Simulation summary

1. Sr₃In₂O₅Se (space group #123): r²SCAN (remark: doubtful) hole conductivity effective mass (directional harmonic mean) 1.113 m0
2. AgAlSiSe₄ (space group #82): PBEsol+SOC hole conductivity effective mass (directional harmonic mean) 0.847 m0
3. MgCdGe2P4 (space group I-4): SCAN hole conductivity effective mass (directional harmonic mean) 0.275 m0
4. FeScF6 (space group R-3): r²SCAN (remark: doubtful) hole conductivity effective mass (directional harmonic mean) 1.894 m0
5. La₂CuBiS₅ (space group #46): r²SCAN hole conductivity effective mass (directional harmonic mean) 1.594 m0
6. Na₂SnCl₅F (space group #8): r²SCAN+D3(BJ)-ATM hole conductivity effective mass (directional harmonic mean) 4.836 m0, maximum phonon frequency at Γ (simulation cell) 455.6 cm^-1
7. K₂CaGeO₄ (space group #82): vdW-DF-C09 (remark: doubtful) hole conductivity effective mass (directional harmonic mean) 5.398 m0
8. Ca₂Mg₂AsSe₂Cl (space group #44): GGA-PBEsol hole conductivity effective mass (directional harmonic mean) 0.563 m0, Voigt–Reuss–Hill shear modulus 30.04 GPa, VRH Young's modulus 74.48 GPa, maximum phonon frequency at Γ (simulation cell) 274.4 cm^-1, formation energy referenced to the I4/mmm phases of Ca₄AsSe₂Cl and Mg₄AsSe₂Cl 30.21 meV per atom, ν (Hill average) 0.239
9. Rb₂CaCd₂O₄ (space group #12): DFT-LDA (remark: doubtful) hole conductivity effective mass (directional harmonic mean) 1.492 m0
10. Na₂LaYSe₄ (space group #10): r²SCAN hole conductivity effective mass (directional harmonic mean) 0.684 m0
11. Mg₄HgZnO₆ (space group #164): r²SCAN hole conductivity effective mass (directional harmonic mean) 1.288 m0, 50th-percentile optical transition energy 8.408 eV
12. BaPb₂O₃ (space group #74): GGA-PBEsol (remark: doubtful) hole conductivity effective mass (directional harmonic mean) 0.662 m0
13. Pb8S3SeTe4 (space group R-3m): r²SCAN hole conductivity effective mass (directional harmonic mean) 0.136 m0
14. MgLa₂HfO₆ (space group #148): WC hole conductivity effective mass (directional harmonic mean) 1.056 m0
15. Ca₂ZnH₃O₃F₃ (space group #8): GGA-PBEsol (remark: doubtful) hole conductivity effective mass (directional harmonic mean) 3.695 m0
16. GdGaO₃ (space group #12): HSE (remark: doubtful) hole conductivity effective mass (directional harmonic mean) 2.224 m0